compound, case, theory, remark, mean polar displacement Δ_Mg along a [Å], mean polar off-centring of magnesium along the b axis [Å], site-averaged Mg polar displacement δc [Å], ionic polarization calculated from formal charges [μC cm⁻²]
rock-salt MgO with 2 Ge for Mg and 2 Mg vacancies per 16 formula units, "lowest arrangement found, stress-free, space group P4mm, pseudocubic axes a ≤ b ≤ c", DFT-PBEsol, not checked against measurements; functionals disagree on whether it's polar; includes local shifts around the defects, 0.011, 0.000, 0.000, 4.9